Computed values

- WTa3Se4Te4 in P3m1: rVV10 bulk modulus 40 GPa
- CrRh4CuGa2 in P4/mmm, at 2.5 GPa: PET-OMat-S (machine-learned potential) max. Γ phonon freq. (computed cell) 255.2 1/cm
- Li3H2F in Immm: AK13 average electronic part of the relative permittivity 2.402, zero-frequency electronic refractive index (directional average) 1.550
- Ge1 Ni1 O3 in No. 161: rigid-ion Morse (force field) (remark: not the ground state) bulk modulus 237 GPa
- Ge1 Sb4 Si1 Zn2 in No. 82: r2SCAN meta-GGA E$_{f}$ -0.04 eV atom⁻¹
- K2ZnGeCl6 in R3: DFT (PBEsol) (remark: without LO-TO splitting) highest-frequency Γ mode without LO–TO splitting 344 1/cm
- Co$_{4}$AlIn$_{2}$Ge (cobalt aluminum indium germanide) in No. 47: DFT (PBEsol) V/N 13.2 A^3/atom
- Al2 As2 Ga1 Sb1 in No. 1: MACE-MPA-0 (machine-learned potential) V/N 25.4 A^3/atom
- W3Ag in Pm-3m: AM05 E$_{f}$ 0.52 eV atom⁻¹
- TaSnSe$_{2}$ (tantalum tin selenide) in No. 187, -1.5% strain applied along the [1$\bar{1}$00] axis: r2SCAN meta-GGA lowest zone-centre optic mode frequency (negative when imaginary) 32.01 1/cm
- Cd1 Hg2 S1 Te2 in No. 8: rVV10 calculated E$_{gap}$ 0.00 eV
- ZnInAlSe4 in I-4: HSE06 hybrid DFT E$_{f}$ -0.86 eV atom⁻¹
- HfZrMoTe6 in P3m1: r2SCAN+rVV10 (remark: without LO-TO splitting) highest-frequency Γ mode without LO–TO splitting 236 1/cm
- Ta$_{6}$C$_{5}$ (tantalum carbide) in No. 12: SevenNet-l3i5 (machine-learned potential) (remark: without LO-TO splitting) highest-frequency Γ mode without LO–TO splitting 660 1/cm
- As1 Ba1 Ir1 O6 in No. 149: HSE06 hybrid DFT (remark: without LO-TO splitting) highest-frequency Γ mode without LO–TO splitting 746 1/cm
- Cu$_{2}$MnZrTe$_{4}$ (copper manganese zirconium telluride) in No. 42: DFT (PBEsol) volumetric mass density 5.785 g/cm³, avg. NN distance r$_{NN}$ 2.598 Å, lattice parameter a 8.560 Å, b lattice parameter 8.575 Å, unit-cell edge length c 12.26 Å, average Te-site bond length (4 nearest neighbors) 2.636 Å
- Mg$_{4}$LaGa$_{3}$ intermetallic in No. 123: PET-MAD-S 1.6 (machine-learned potential) E$_{f}$ -0.39 eV atom⁻¹
- InGaTlSb$_{3}$ (indium gallium thallium antimonide) in No. 9: PET-MAD-S 1.6 (machine-learned potential) V/N 33.6 A^3/atom
- NaBiTi$_{2}$O$_{6}$ (sodium bismuth titanium oxide) in No. 12: HSE06 hybrid DFT lattice parameter a 10.80 Å, b lattice parameter 5.404 Å, unit-cell edge length c 5.643 Å, volumetric mass density 4.597 g/cm³, avg. NN distance r$_{NN}$ 1.930 Å, lattice parameter β (conventional cell) 111.7 degrees [measured: Na0.5Bi0.5TiO3 (alloy, rhombohedral perovskite, R3c): density = 6.01 g/cm³ (ceramic, X-ray density, powder XRD Rietveld)]
- Al4 As1 P3 in No. 160, (0001) in-plane biaxial strain of -1.5%: HSE06 hybrid DFT calculated E$_{g}$ (direct) 2.966 eV
- PtZn$_{2}$Cu intermetallic in No. 65: DFT (PBEsol) (remark: without LO-TO splitting) highest-frequency Γ mode without LO–TO splitting 239 1/cm
- Cs1 H2 P1 in No. 8: RPA@r2SCAN E$_{f}$ -0.37 eV atom⁻¹
- Ti$_{5}$Ir intermetallic in No. 65: r2SCAN+rVV10 E$_{f}$ -0.38 eV atom⁻¹
- NbAs in I41md: SOGGA11 lowest zone-centre optic mode frequency (negative when imaginary) 140.4 1/cm
- CdHg3STe3 in Amm2, +1.6% biaxial strain in the (001) plane: Stillinger-Weber (force field) lowest zone-centre optic mode frequency (negative when imaginary) 42.34 1/cm
- KAgF$_{2}$ (potassium silver fluoride) in No. 194: DD-RSH-CAM calculated E$_{gap}$ 6.92 eV
- MoWGe4 in Cmmm: r2SCAN meta-GGA volumetric mass density 10.49 g/cm³, avg. NN distance r$_{NN}$ 2.664 Å, mean interatomic distance between tungsten and its 10 nearest neighbouring atoms 2.711 Å, mean interatomic distance between molybdenum and its 10 nearest neighbouring atoms 2.710 Å
- B2 NiAl, +1% strain applied along the [110] axis: r2SCAN meta-GGA lowest zone-centre optic mode frequency (negative when imaginary) 299.9 1/cm
- As2 In3 N1 in No. 156: HSE06 hybrid DFT (remark: without LO-TO splitting) highest-frequency Γ mode without LO–TO splitting 506 1/cm
- B1 Ga2 In1 N3 P1 in No. 8: HISS calculated E$_{gap}$ 1.30 eV
- SrCdBiF (strontium cadmium bismuth fluoride) in No. 129: PBEsol+D3(BJ) calculated E$_{gap}$ 0.22 eV
- SiGe in Fmmm, -0.5% biaxial strain in the (001) plane: Tersoff (force field) (remark: doubtful: it relaxed to a cell whose proportions differ from the given one's by over 8%) V/N 22.4 A^3/atom